Simulation summary

We ran PBEsol on CrB-type calcium monosilicide (Cmcm, no. 63) (remark: doubtful) and found that its Fermi-surface average of v<sub>F</sub> is 3.497 10⁵ m/s.

We ran HSE06@PBE on the (110) facet of halite (table salt) (film thickness 16.1 Å) and found that its ionisation energy is 7.31 eV. In the lab, NaCl (Fm-3m) shows an ionisation energy of 9 eV.

We ran r2SCAN on Be<sub>2</sub>Na<sub>2</sub>O<sub>3</sub>(001) (P2<sub>1</sub>/c, no. 14) (film thickness 9.8 Å) and found that its average nearest-neighbor distance ⟨d<sub>NN</sub>⟩ is 1.774 Å, its height difference between the highest and lowest nuclei in the film is 8.993 Å and its separation of the closest pair of atoms is 1.521 Å.

We ran LDA on Ge<sub>3</sub>Si<sub>4</sub> (Cm, no. 8) and found that its a-axis length is 6.721 Å, its b is 3.880 Å and its lattice constant c is 22.26 Å.